Compound & Space group & System & Method & Remark & Result \\
\hline
alpha-quartz SiO2 & P3221 & Zr on Si's site next to a vacancy of O, charge 0, atom: O with 1 Si at 1.61 Å and 1 Zr at 1.92 Å, 1.9 Å from the defect & PBEsol ΔSCF on r2SCAN geometries & such values missed their lab check & O 1s core-level shift (CLS) referenced to the ideal bulk crystal -0.81 eV \\
TiI4* + AlI3* -> AlI4* + TiI3* on Al-terminated Al3Ti (110) & - & - & harmonic transition-state theory on rev-vdW-DF2 & this method missed its lab check on barriers; the program warned about an electronic state; close to its periodic image, so may depend on the cell's size; only an estimate, as no saddle converged; further bonds break past the saddle & log10 k$_{fwd}$ (s⁻¹ per site, unit coverages) at 200 °C -3.3; log10 k$_{fwd}$ (s⁻¹ per site, unit coverages) at 300 °C -0.4; log10 k$_{fwd}$ (s⁻¹ per site, unit coverages) at 400 °C 1.7 \\
clean Ru(0001) surface & - & reaction RuO4 → RuO3* + O* at a full inhibitor layer of 3-hexyne (bound by hexyne → C6H9* + ½ H2; 3.2 per nm²), lateral cell area 1.57 nm², under 10 Pa of gas & transition-state theory on r2SCAN+rVV10 & not checked against measurements; from a constrained structure, not a true saddle; the adsorbed precursor is ionized, so this holds only at about one per cell; the top may be a constrained point on the way into the layer; with estimated vibrations & base-10 logarithm of the per-site net rate in s⁻¹ at 150 °C, assuming no competing reactions 4.3; base-10 logarithm of the per-site net rate in s⁻¹ at 250 °C, assuming no competing reactions 4.3; base-10 logarithm of the per-site net rate in s⁻¹ at 350 °C, assuming no competing reactions 4.2 \\
SiC (silicon carbide) & P6$_{3}$mc & substitutional Al on the Si site at the C core of the basal 30° Shockley partial dislocation, 4H polytype, Burgers vector 1/3⟨1-100⟩, line along ⟨11-20⟩, glide plane (0001), core structure: glide set, with its core atoms paired along the line, one defect per 12.3 Å of line & HSE06 on r2SCAN geometries & the same calculation in r2SCAN missed its lab check in Si & binding energy to the dislocation (positive = attractive) at a Fermi level 0.46 eV above the VBM 0.52 eV; binding energy to the dislocation (positive = attractive) at a Fermi level 2.39 eV above the VBM 0.38 eV \\